DFT results

We ran r2SCAN on a Zn atom (bonded to 4 O; to 3 O without the defect; 2.66 Å from the defect) at interstitial H (charge +1; as a hydroxyl; nearest metals Zn at 2.7 Å, Zn at 2.7 Å, Zn at 2.7 Å, Zn at 3.5 Å and In at 3.8 Å) in a-InGaZnO4 at a low density of 5.24 g/cm³ (remark: such values missed their lab check; a learned potential made the glass) and found that its nuclear quadrupole coupling constant C_Q of ⁶⁷Zn is -43.2 MHz and its quadrupole asymmetry parameter η is 0.84.
When a Zn atom (neighbours O at 1.90, 2.00, 2.02 and 2.05 Å; nearest metal Zn at 2.91 Å; 2.43 Å from the defect) at interstitial H (charge +1; as a hydroxyl; nearest metals Zn at 2.3 Å, Zn at 2.4 Å, Zn at 2.8 Å, In at 2.9 Å and Zn at 2.9 Å) in amorphous oxide with a metal composition of In:Ga:Zn = 4:2:3 is calculated with r2SCAN (remark: such values missed their lab check; a learned potential made the glass), the nuclear quadrupole coupling constant C_Q of ⁶⁷Zn is 20.6 MHz and the quadrupole asymmetry parameter η is 0.54.
When a Zn atom (bonded to 4 O; 2.48 Å from the defect) at interstitial H (charge -1; as a hydroxyl; nearest metals Zn at 2.4 Å, Zn at 2.5 Å, In at 2.5 Å, Zn at 2.5 Å and In at 2.9 Å) in amorphous oxide with a metal composition of In:Ga:Zn = 5:1:6 is calculated with HSE06 on r²SCAN geometries (remark: such values missed their lab check; a learned potential made the glass; metals trap two of the electrons, and in HSE06 such forms are almost never as stable as charge +1; includes a lasting rearrangement of the glass), the nuclear quadrupole coupling constant C_Q of ⁶⁷Zn is -17.4 MHz.
We ran HSE06 on r²SCAN geometries on a Zn atom (bonded to 4 O at 1.91 to 2.03 Å) (the 2nd highest in coupling of 3 such) in amorphous In-Zn oxide (In:Zn = 1:1) (defect-free, quenched sample 1) (remark: such values missed their lab check; a learned potential made the glass) and found that its nuclear quadrupole coupling constant C_Q of ⁶⁷Zn is 11.3 MHz.